DFT results

1. gas-phase reaction Sc(SiH3)3 → Sc(SiH3)2 + SiH3: PBE0-D3(BJ) (remark: not checked against measurements) BDE_298 208.9 kJ mol⁻¹, reaction entropy at a temperature of 298 K and a pressure of 1 bar 128 J/(mol K)
2. ScAl7N8 in Cm, P on Al's site, an ordered alloy, on the 2a site with 4 N neighbours at a mean 1.91 Å: r2SCAN with HSE06 band edges (remark: a charge may not be stable; such peaks were too low in GaN) luminescence peak if a centre of charge -1 captures a hole radiatively 2.99 eV